SnBePAs (Cc) was studied in DFT-PBEsol (remark: without LO-TO splitting), where its highest Γ-point phonon frequency equals 584 1/cm.
Pt12Zn3Mn (Im-3m) was studied in MACE-MPA-0 (machine-learned potential) (remark: without LO-TO splitting), where its highest Γ-point phonon frequency equals 180 1/cm.